formula  symmetry  system  theory  remark  result
Na2CuMnF7  Imma  -  PBE+U  -  highest spin moment of any atom 3.860 μB
Pd3Cu3Sn2  R-3m  -  MACE-MPA-0 (machine-learned potential)  without LO-TO splitting  highest optical phonon frequency at Γ 174 cm⁻¹
1T-stannic selenide  P-3m1  uniaxial strain ε = +2.25% along [11-20]  PBE+D3(BJ)  -  strain energy 3.324 meV atom⁻¹; uniaxial stress σ (positive in tension) 1.811 GPa
rocksalt yttrium monoantimonide  Fm-3m  -  rev-vdW-DF2  without LO-TO splitting  highest optical phonon frequency at Γ 162 cm⁻¹
ZrGePbO$_{6}$  P2  -  DFT (PBE)  doubtful  effective mass of electrons 1.66 m0
Cd$_{6}$TeS$_{3}$Se$_{2}$  Cm  -1% isotropic strain within the (001) plane  DFT (r2SCAN)  -  volume per atom 27.8 Å^3/atom
TaWN$_{2}$  P-6m2  -2.25% isotropic strain within the (10-10) plane  DFT (r2SCAN)  -  density of states within about 0.2 eV of the Fermi energy 0.399 states/eV per atom; average v$_{F}$ 5.588 10⁵ m/s
KAuS  Cmcm  uniaxial strain ε = -2.4% along [001]  LDA (VWN)  -  calculated band gap 1.79 eV
ordered CdSe$_{0.5}$Te$_{0.5}$  P-4m2  -  PET-MAD-S 1.6+D3(BJ) (machine-learned potential)  -  E$_{form}$ -0.63 eV/atom
titanium orthosilicate  C2  -  DFT (r2SCAN)  doubtful: it includes the strain energy of another functional's geometry  E$_{form}$ -3.10 eV/atom
CoFe$_{2}$Pt  P4/mmm  -  SevenNet-l3i5 (machine-learned potential)  not the ground state  volume per atom 12.5 Å^3/atom
Co2NaF7  C2/c  -  PBE+U  -  E$_{form}$ -2.39 eV/atom
Cu2SbCl  P3m1  -  PBE+D3(BJ)  -  density of states within about 0.4 eV of the Fermi energy 0.383 states/eV per atom
fluorite-type SiO2  Fm-3m  -  DFT (PBEsol)  doubtful: it includes the strain energy of another functional's geometry  total energy with respect to the P213 structure 1080 meV atom⁻¹
FeCrO4  -  sheet, +1.5% uniaxial strain in its plane, at right angles to a shortest lattice vector  DFT (PBEsol)  -  density of states within about 0.2 eV of the Fermi energy 1.017 states/eV per atom; spin polarisation in the vicinity of the Fermi level -18.34 %; highest spin moment of any atom 1.946 μB; strain energy 1.144 meV atom⁻¹; uniaxial membrane stress (negative in compression) 1.515 N/m
4H-copper  -  -  GFN1-xTB (tight binding)  -  softest optical mode frequency at q = 0 (negative if unstable) 48.19 cm⁻¹
dipraseodymium trioxide  P-3m1  -  DFT (r2SCAN)  -  net magnetization 0.80 Bohr magnetons per atom
CdSnO$_{2}$  P4/nmm  1.5 GPa  PBE+D3(BJ)  -  harmonic mean of the directional hole effective masses 0.772 m0
ordered Zr$_{0.4}$Ti$_{0.6}$N  C2/m  uniaxial strain ε = +2.4% along [001]  rVV10  -  calculated band gap 0.00 eV
HgCdSeTe  P3m1  -  Stillinger-Weber (force field)  -  elastic modulus C$_{44}$ 18.58 GPa; isotropic Poisson ratio (VRH) 0.310; aggregate compressional wave velocity V$_{P}$ 3.244 km s⁻¹; transverse sound velocity v$_{t}$ of the polycrystalline aggregate 1.701 km s⁻¹; elastic Debye temperature θ$_{D}$ 181.0 K
ScVAlC  P-6m2  -  DFT (PBEsol)  -  density of states within about 0.2 eV of the Fermi energy 0.511 states/eV per atom
Al2LuYO6  I-42m  -  DFT (PBE)  -  lattice parameter a 5.224 Å; lattice parameter c 7.425 Å; crystal density 6.782 g/cm³; mean nearest-neighbour distance 1.967 Å
L12 LuAl$_{3}$  -  -  PET-OMAD-S (machine-learned potential)  -  aggregate compressional wave velocity V$_{P}$ 4.804 km s⁻¹; transverse sound velocity v$_{t}$ of the polycrystalline aggregate 3.034 km s⁻¹; elastic Debye temperature θ$_{D}$ 379.6 K
Ta$_{2}$CSi  R-3m  -  r2SCAN+rVV10  doubtful: it includes the strain energy of another functional's geometry  E$_{form}$ -0.39 eV/atom